With r2SCAN+rVV10, we obtain for the reaction BH3(g) → BH2* + H* (dissociative adsorption) at two bonded surface atoms (bare Ge and bare Ge) on otherwise hydrogen-covered silicon (110) surface (1.25 nm² surface cell) a length of the new B-Ge bond in the product of 1.99 Å and a length of the new H-Ge bond in the product of 1.54 Å.